First-principles data

## fluorinated β-Ga$_2$O$_3$(010) with 11.6 F/nm², ligand transfer F* + SiF3Cl → Cl* + SiF4, which hands Cl to a top Ga atom (originally bonded to 3 F and 2 O), 1.37 nm² slab cell
rev-vdW-DF2//r²SCAN+rVV10 results
remark: not checked against measurements; the ligand ends on another atom; the surface is metastable, as it has a lower form
reaction energy from the most strongly bound state found to the separated products: 0.34 eV

## a single F adatom on Rh(100)
transition-state theory on r²SCAN+rVV10 results
remark: this method missed its lab check on barriers; the program warned about an electronic state; only a scale, as the barrier is under 3 kT
jump rate per path along the easiest diffusion direction at 400 °C: 5.5e+11 s⁻¹

## Zr [P6$_3$/mmc], carbon interstitial at an ⟨a⟩ edge dislocation with {10-10} glide plane, slip vector 1/3⟨11-20⟩, slip plane (1$\bar{1}$00), dislocation line parallel to [0001], linear defect density 1 per 10.2 Å
PBEsol results
nearest-neighbor distance of C at the dislocation core: 2.23 Å
Löwdin atomic charge of C at the dislocation core: -0.69 e
lowest-energy site to core center distance: 4.1 Å
percentage excess in Voronoi volume at its preferred site in the pristine core: 3.5 %

## the reaction Ni(iPr-dad)* → Ni(CH3CH(CH3)NCHCHNC(CH3)CH3)* + H* on Ni/Si-terminated NiSi(010) (axes b < a < c), iPr-dad: 1,4-diisopropyl-1,4-diazabutadiene
rev-vdW-DF2 results
C-H bond length in the transition state (breaking bond): 1.70 Å
modulus of the imaginary harmonic frequency of the transition structure on a rigid slab: 497 cm⁻¹
total net Bader charge of the adsorbed species in the TS geometry: -1.50 e
ZPE correction to the forward barrier: -0.16 eV

## amorphous In-Zn-O with In:Zn = 1:2, O atom (bonded to 1 In and 2 Zn; to 1 In and 3 Zn without the defect; 3.45 Å from the defect) at interstitial H (charge +1; as a hydroxyl; nearest metals Zn at 2.3 Å, In at 2.7 Å, Zn at 2.8 Å, In at 2.9 Å and Zn at 3.0 Å)
HSE06 on r²SCAN geometries results
remark: such values missed their lab check; a learned potential made the glass; includes a lasting rearrangement of the glass
oxygen-17 quadrupolar coupling C_Q: 5.06 MHz

## Ge-doped antipolar orthorhombic Pbca Hf$_{0.75}$Zr$_{0.25}$O$_2$ with 3.12% of the cation sites occupied by Ge, unstressed, disorder represented by a single Hf$_{23}$Zr$_8$GeO$_{64}$ quasirandom cell
HSE06 on r²SCAN+rVV10 geometries results
remark: not checked against measurements
shift of the highest occupied level from its position in the polar Pca2_1 phase, using anion alignment: 0.05 eV
conduction-band-minimum shift from the polar Pca21 phase's value, anion-aligned: -0.37 eV

## vitreous Al$_3$O$_3$N, reaction Al-N + H2 → Al-H + H-N of one molecule with one Al-N bond, at one 1.93 Å bond picked for a low product, with the attacked Al bonded to 2 O and 2 N, and the leaving N to 4 Al at angles of 100°, 107° and 107° to the bond, with the molecule beside it, before it reacts
r²SCAN+rVV10 results
remark: a learned potential made the glass; other bonds change too
distance between the attacked Al and the leaving N: 1.97 Å
Al–H distance (attacked atom to the molecule's attacking atom): 2.73 Å
r(attacking H···transferred H): 0.76 Å
distance of the transferred hydrogen atom from the leaving nitrogen atom: 2.36 Å

## gas-phase ion-pair formation e⁻ + Fe(dmbd) → Fe⁻ + dmbd⁺ + e⁻, dmbd: 2,3-dimethylbutadiene
CCSD(T)//ωB97X-D3(BJ) results
remark: not checked against measurements
thermodynamic threshold (T = 0 K): 9.63 eV

## Zr at the coincidence interface of Ru(0001) with Ta-terminated WC-type TaN(0001), one solute atom per 1.01 nm², matched at 16:13 surface cells, rotated by 13.9°, TaN strained by 2.2% and 2.2%
PBEsol results
remark: not checked against measurements; an idealized interface, with no sites tried inside the TaN
E$_{seg}$,min (from a bulk Ru substitutional site, negative if bound): -0.35 eV

## Ir(111) covered by a quarter monolayer of fcc-hollow O in a (2×2) structure, band of the Ru-C stretch of CH bonded to two C and Ru (one mode per cell) at the reacting site after the step RuCp2 → C10H9Ru* + H* (RuCp2 dissociates at a C-H bond of a ring), 1.0 nm² per periodic cell
r²SCAN+rVV10 results
remark: such values missed their lab check in r2SCAN+rVV10; the product may have lower forms
harmonic vibrational frequency: 432 cm⁻¹
ν̃_harm with H replaced by ²H: 413 cm⁻¹

## isolated Co adatom on Al(111) under 1.5% biaxial tensile strain
r²SCAN+rVV10 results
remark: not checked against measurements; the adatom is metastable, as it's lower once it enters or rearranges the surface; functionals disagree on its spin
E$_d$ (hopping, easiest direction): 0.152 eV

## hydroxylated α-Al$_2$O$_3$(0001) with 15.3 bridging OH per nm², reaction O-H* + WCl6 → O-WCl5* + HCl (first ligand exchange), A$_{cell}$ = 1.37 nm²
rev-vdW-DF2//r²SCAN+rVV10 results
remark: r2SCAN+rVV10 missed its lab check on barriers; a higher saddle may lie on the way; the saddle covers only a later part of the step
ΔE‡ from the start of the reaction path: 0.25 eV
relative energy of the TS (separated reactants = 0): -0.62 eV

## HfSiO4 [I41/amd], Bi on Si's site
r²SCAN results
Q$_{Bader}$(Bi), q = +1: 2.49 e
Q$_{Bader}$(Bi), q = -1: 1.91 e
Q$_{Bader}$(Bi), q = -2: 1.41 e
Q$_{Bader}$(Bi), q = -3: 1.07 e
Q$_{Bader}$(Bi), q = -4: 0.67 e
Q$_{Bader}$(Bi), q = -5: 0.04 e

## F migration (inward) at Mo$_3$Si(110) (Si termination), 7 F adatoms per cell (10.3 per nm²), the least tightly bound one going from its lowest-energy adsorbed state to its lowest-energy absorbed state up to 2.15 Å deep, the rest staying on the surface
RPBE on rescaled rev-vdW-DF2 geometries results
remark: not checked against measurements; metastable, as a structure with another adatom moved lies lower; the saddle leads to a state with another adatom moved
overall activation energy (no ZPE): 5.21 eV

## surface reaction CH$_3$CH(CH$_3$)OH(ads) → CH$_3$CH(CH$_2$)OH(ads) + H(ads) on Cp-covered Ru(0001) (1.9 Cp nm⁻²), slab cell with a surface area of 1.59 nm²
rev-vdW-DF2 results
remark: this method missed its lab check on clean surfaces' barriers; the clean surface's cell may differ in width
change in transition-state energy from the clean surface, with both energies relative to the gas: 0.30 eV

## (110)-oriented silicon with hydrogen surface termination outside the reaction site, band of the symmetric Si-Cl stretch of Cl bonded to Si (mixed with the Si-Si stretch of Si bonded to three Cl and Si; the higher in wavenumber of 2 such; one mode per cell) at the reacting site after the step SiCl4(g) → SiCl3* + Cl* (at two bonded surface atoms (bare Si and bare Si)), 1.3 nm² per periodic cell
rev-vdW-DF2 results
remark: the product may have lower forms
harmonic vibrational frequency: 509 cm⁻¹

## cubic diamond (Fd-3m) with 1.56% substitution of C by In (dopant density 2.8×10²¹ cm⁻³), without spin-orbit coupling, periodic arrangement of neutral dopant atoms, undoped bulk r2SCAN cell dimensions
LAK on r²SCAN geometries results
remark: not checked against measurements
magnetic moment per dopant atom: 0.99 Bohr magnetons
atom-resolved magnetic moment M(In): 0.21 Bohr magnetons
spin magnetic moment on the atoms coordinating In: 0.38 Bohr magnetons

## ZrN [Fm$\bar{3}$m], V_Zr–O complex, relative to the vacancy-free host, O adjacent to 3 Zr and 4 N, H$_2$O as O source and H$_2$ as by-product, pure Zr as reservoir for the removed Zr
RPBE on rescaled r²SCAN geometries results
remark: not checked against measurements; a site further from the vacancy may bind it more
heat of solution without zero-point correction: 4.38 eV
energy of solution corrected for zero-point vibrations using r2SCAN frequencies: 4.19 eV

## AlN, complex of Al-site Sc and Al-site Si, charge state +1
r²SCAN results
QTAIM charge of a single N atom 1.1 Å away from the defect centre: -2.27 e
QTAIM charge of a single N atom 2.3 Å away from the defect centre: -2.38 e
QTAIM charge of a single N atom 2.4 Å away from the defect centre: -2.38 e
avg. Bader charge (2 N sites, 2.6 Å from defect center): -2.25 e
avg. Bader charge (2 Al sites, 2.7 Å from defect center): 2.40 e
QTAIM charge of a single N atom 3.2 Å away from the defect centre: -2.38 e

## prereaction complex for the ligand exchange WH$_2$Cl$_3$(g) + BH$_3$(g) → WH$_3$Cl$_2$(g) + BH$_2$Cl(g), doublet state
PW6B95-D3(BJ)//ωB97X-D3(BJ) results
remark: not checked against measurements; a structure keeps a stray imaginary mode; strong spin-orbit coupling is left out
enthalpy at 298 K with respect to the infinitely separated reactants: -124.5 kJ/mol

## amorphous In-Zn oxide (In:Zn = 2:1), O atom (of those within 4 Å) whose 1s level changes most at interstitial H (charge -1)
LAK ΔSCF on r²SCAN geometries results
remark: not checked against measurements; a learned potential made the glass; without the cell's charged background, about 0.2 eV higher per unit of positive charge; some sites may ionize in a larger cell; some sites aren't minima in HSE06; some sites include a lasting rearrangement of the glass; most sites probably have a lower form
mean core-level binding-energy shift ΔE$_B$ of O 1s (10 sites bonded to 3 In and 1 Zn, zero at the O average of the defect-free film): -0.26 eV
site-averaged O 1s CLS in 4-fold indium coordination (4 sites, site BE minus mean O BE in the defect-free film): -0.11 eV
mean core-level binding-energy shift ΔE$_B$ of O 1s (3 sites bonded to 1 In and 2 Zn, zero at the O average of the defect-free film): -0.39 eV

## the aqueous cleavage of the Si-As bond of SiH2(OH)-AsH2 (a cluster model of arsenic-doped silicon) by acid hydrolysis with H3O⁺, 3 further explicit waters, etchant at 1 mol/L, associative path
r²SCAN-D4/SMD//B3LYP-D4 results
remark: this method missed its lab check; the vibrations don't confirm a saddle; probably too high, as the hydronium must stay beside the bond
Gibbs energy ΔG at 25 °C of transition state 3 (silicon–arsenic bond cleavage accompanied by hydrogen transfer) referenced to infinitely separated reactants: 50.8 kJ/mol

## amorphous In-Ga-O with In:Ga = 1:2, O atom (bonded to 4 Ga at 1.97 to 2.06 Å), pristine structure from quench run 5
r²SCAN with semicore states results
remark: such values missed their lab check; a learned potential made the glass
oxygen-17 quadrupolar coupling C_Q: 2.21 MHz

## aqueous cleavage of the Ge-O bond of Ge(GeH3)3-OH (a cluster model of germanium) by OH⁻, extra explicit waters: 3, etchant: 1 M, mechanism: associative
PBE0-D3(BJ)/SMD//B3LYP-D4 results
remark: this method missed its lab check; the change with temperature is unreliable; rough, as its top isn't a saddle
log10(k$_{Eyring}$/s⁻¹) per bond at 80 °C with 1 mol/L etchant: 5.4